Formula  Space group  System  Functional  Work function [eV]
Ti4Fe3Co  R-3m  (12-38) surface  DFT-r2SCAN  3.75
Sc4AlZrN4(10-18) slab  P6_3/mmc  -  r²SCAN+rVV10  3.20
AcRh2Si2(103) slab  I4/mmm  -  DFT-r2SCAN  3.41
YSn4(121) slab  I4/m  -  DFT-r2SCAN  3.89
nickeline (NiAs)  -  (10-10) slab, spin-restricted  DFT-PBEsol  4.86
MgTaN2(100) slab  I4_1/amd  -  DFT-r2SCAN  2.22
WAl3(10-1) slab  C2/m  -  DFT-r2SCAN  4.28
K4Sc14S21(001) slab  C2/m  -  DFT-r2SCAN  0.83
Lu3Pd(110) slab  Pnma  -  r²SCAN+rVV10  3.59
Sc2MnRh(310) slab  Fm-3m  -  DFT-r2SCAN  3.29
Sc2C(0001) slab  R-3m  -  DFT-r2SCAN  3.79
Zr2MnGe2(221) slab  P4/mbm  -  DFT-r2SCAN  3.99